DFT results

compound & space group & case & functional & remark & result \\
\hline
the reaction CH2NH2* → CH2* + NH2* on Si-terminated TaSi2(10-12) & - & - & r2SCAN+rVV10//rev-vdW-DF2 & the same calculation in rev-vdW-DF2 missed its lab check & barrier height from the adsorbed reactant to the transition state 1.32 eV \\
Sc-doped m-HfO₂ (P21/c), 6.25 cat% Sc, with 1.56% compensating O vacancies & - & clamped to the polar phase's (001) plane at 0% biaxial strain, in its own lowest orientation, one quasi-random Hf30Sc2O63 cell & LDA & not checked against measurements & shortest cell edge in the pseudocubic setting 4.977 Å; median of the three pseudocubic lattice parameters 5.174 Å; longest pseudocubic axis 5.214 Å \\
polar orthorhombic (Pca21) Hf0.5Zr0.5O2 with Y on 12.5% of the cation sites and Ta on 12.5% of the cation sites & - & stress-free, one quasi-random Hf12Zr12Y4Ta4O64 cell & HSE06 & - & mean static dielectric constant at fixed strain 24.2; static dielectric tensor component ε11 at fixed strain, with 1 along the long axis a 20.6; static dielectric constant along b at fixed strain 26.5; static dielectric constant along the polar c axis at fixed strain 25.6 \\
SrPd2Bi2 & P4/nmm & r2SCAN structure & r2SCAN & without dispersion, so weakly bound layers or chains may lie too far apart & ballistic conductance per unit area across the (001) plane 0.199 ×10¹⁵ S/m²; ballistic conductance per unit area across the (100) plane 0.451 ×10¹⁵ S/m²; ballistic conductance per unit area across the (110) plane 0.442 ×10¹⁵ S/m²; ballistic conductance per unit area across the (101) plane 0.429 ×10¹⁵ S/m²; ballistic conductance per unit area across the (111) plane 0.429 ×10¹⁵ S/m² \\
aqueous acid–base equilibrium [CdCl₂(H₂O)₄] ⇌ [CdCl₂(OH)(H₂O)₂]⁻ + H⁺ + H₂O & - & - & r2SCAN-D4/SMD//B3LYP-D4 with 12 explicit outer waters & the same calculation in ωB97M-V/SMD missed its lab check; the method's mean absolute error on like measurements is 2.6 log units & acid dissociation constant (pKa) at 25 °C 6.6 \\
Cu₂O(100) with a bridging OH density of 5.6 nm⁻², as a model of the native oxide on Cu & - & reaction C3H9OSi* + H2 → C3H10OSi + H* at a full inhibitor layer of (dimethylamino)trimethylsilane (bound by SiMe3(NMe2) + H* → SiC3H9* + C2H7N; 2.8 per nm²), 1.43 nm² cell & r2SCAN+rVV10 & this method missed its lab check on layers' densities and losses; a higher saddle may lie on the way & apparent activation energy relative to the separated reactants 0.89 eV; greatest barrier out of a local minimum on the reaction path 0.68 eV \\
single Sc atom on freestanding pristine monolayer 1H-TaS₂ & - & - & r2SCAN+rVV10 on rev-vdW-DF2 geometries & not checked against measurements; noisy, as this method makes the sheet falsely magnetic & ΔE‡ for passage through the sheet, relative to the landing site 4.54 eV \\
amorphous TiO₂ with 4.1 OH per 100 Å² of surface & - & reaction AcOH → OAc* + H* (by O-H scission; AcOH = acetic acid), 1.46 nm² cell & rev-vdW-DF2//r2SCAN+rVV10 & not checked against measurements; one patch of a glass that a learned potential made & energy of the adsorbed products relative to the separated reactants -1.04 eV \\
isolated neutral Zn–Zn diatomic system & - & lowest electronic state found, spin-unrestricted & scalar-relativistic MP2 & unlike r2SCAN's & net number of unpaired electrons at 1.4 Å 0.00 \\
amorphous In-Ga-Zn oxide (In:Ga:Zn = 4:1:1) & - & O atom (bonded to 3 In at 2.05 to 2.22 Å), defect-free, quenched sample 2 & LAK on r2SCAN geometries & such values missed their lab check; a learned potential made the glass & ¹⁷O NMR quadrupolar coupling parameter C_Q 5.22 MHz \\
the gas-phase dissociation RuEt⁻ → Ru + C2H5⁻ & - & - & ωB97M-V//ωB97X-D3(BJ) & not checked against measurements; spin-contaminated; an atom's spin-orbit lowering may be too small & dissociation energy at 0 K 3.07 eV \\
low-density amorphous InGaZnO₄ (mass density 5.24 g/cm³) containing an O_i defect & - & at a site where it rests at charge 0 as a peroxide ion, with O bonded to Ga at 1.94 Å, Ga at 1.97 Å, and O bonded to Zn at 1.97 Å, In at 2.34 Å, Fermi level at the conduction band minimum, against ½O2 & DD-PBE0 & a learned potential made the glass; not checked against measurements, and a related check on crystals missed; one site in one model; includes a lasting rearrangement of the glass & defect formation energy E^f[X^q] for q = -2 -1.88 eV \\
Al2NiSc & Cmcm & - & RPBE + Boltzmann transport & the same calculation in r2SCAN missed its lab check & ρph along the a axis at 295 K 13.4 μΩ cm; phonon-limited electrical resistivity along b at 295 K 24.0 μΩ cm; c-axis phonon-limited resistivity at 295 K 28.1 μΩ cm; orientationally averaged phonon-limited resistivity at 295 K 19.7 μΩ cm \\
α-quartz silicon dioxide & #154 & B-F pair (B_Si–Fᵢ), charge -1, C1 symmetry, local vibrational mode: the highest of 4, mainly a stretch of O-B & r2SCAN & its lab check passed, but had no case like this & change in harmonic wavenumber when the defect's boron-11 atom is replaced by boron-10 36.3 cm^-1; harmonic isotopic shift on replacing ¹⁶O with ¹⁸O at a site 1.36 Å from the defect's B -24.4 cm^-1 \\
an isolated pair of neutral Cd and Bi atoms & - & lowest electronic state found, relative to the separate atoms & scalar-relativistic r2SCAN & not checked against measurements; lacks spin-orbit coupling, which matters here & interatomic potential energy U(r) at r = 2 Å 4.923 eV; interatomic potential energy U(r) at r = 2.2 Å 1.965 eV; interatomic potential energy U(r) at r = 2.4 Å 0.750 eV; interatomic potential energy U(r) at r = 2.6 Å 0.070 eV; interatomic potential energy U(r) at r = 2.8 Å -0.220 eV \\
interstitial H at the Σ11 (113)[1-10] symmetric tilt grain boundary in fluorite NiSi2 & - & most stable site, one solute atom per 0.72 nm² & r2SCAN & - & shortest H–Si interatomic distance involving the solute 1.51 Å; H solute charge from Bader analysis -0.65 e; Voronoi atomic volume of segregated H 11.8 Å^3 \\
gaseous Rh(allyl)(CO)3 & - & - & PBE0-D3(BJ) & - & dipole moment 2.09 D; HOMO level -6.55 eV; calculated ε_LUMO − ε_HOMO 5.56 eV; ZPE correction to the electronic energy 250.1 kJ mol⁻¹; S°_298 443 J/(mol K); ω of the strongest IR band (harmonic) 2119 cm^-1 \\
Mo(cyclo[C(CHCH₃)CHCHCHCHCH]) adsorbed at the (110) face of Mo & - & - & rev-vdW-DF2 & - & minimum Mo-Mo bond length between adsorbate and surface 2.39 Å; shortest C–Mo bond length between adsorbate and surface 2.17 Å; shortest H–Mo bond length between adsorbate and surface 2.04 Å; d_C–H of the adsorbed species 1.16 Å; longest intra-adsorbate C-C bond length 1.51 Å; d_Mo–C of the adsorbed species 2.46 Å \\
bare Rh(111) & - & surface Rh atom (bonded to 2 H and 9 Rh; 0.1 Å above the adsorbate-free surface's top heavy atom; one of 2 alike) beside reacted Si2H6 (split into H2Si2 (on Rh) and 4 × H (on Rh)), coverage 1.01 per nm² & RPBE ΔSCF on r2SCAN+rVV10 geometries & its lab check passed, but had no case like this; other products may be lower & binding energy Eb of the rhodium 3d5/2 level with respect to the Fermi energy after calibration to one experimental line 306.84 eV; Rh 3d5/2 BE shift from the substrate signal -0.38 eV \\
H_i in a-Ga-Zn-O (Ga:Zn = 1:2) & - & 28 sampled sites that can trap electrons, Fermi level at the conduction band minimum & DD-PBE0 & a learned potential made the glass & share of sites most stable in charge state -1 79 %; share of sites most stable in charge state +1 21 % \\
gas-phase dissociation Cu(acac)(CO)⁺ → Cu(acac)⁺ + CO & - & acac: acetylacetonato & ωB97M-V//ωB97X-D3(BJ) & not checked against measurements; the double hybrid and the other functionals disagree & dissociation energy at 0 K 1.28 eV \\
diamond cubic Si & Fd-3m & Zn on Si's site next to interstitial C, charge -1, spin 1/2, about C2v symmetry, nucleus: Si with 4 Si at 2.34 to 2.36 Å, 5.2 Å from the atom with the most spin, mean of 4 alike & HSE06 & a lower, rearranged state exists & local spin population from Voronoi analysis 0.013 electrons; site-projected net spin of s character (PAW sphere) 0.002 electrons; p contribution to the site's PAW-sphere spin magnetisation 0.004 electrons \\
an isolated pair of neutral Rh and Bi atoms & - & lowest electronic state found, head-on collision, by centre-of-mass energy & scalar-relativistic MP2 & not checked against measurements & distance of closest approach at 300 eV 1.013 Å \\
wurtzite AlN & P63mc & interstitial Fe & r2SCAN & - & shortest Fe–N separation, defect charge +3 2.01 Å; shortest Fe–N separation, defect charge +2 2.08 Å; shortest Fe–N separation, defect charge +1 2.05 Å; shortest Fe–N separation, defect charge 0 2.03 Å; shortest Fe–N separation, defect charge -1 1.88 Å \\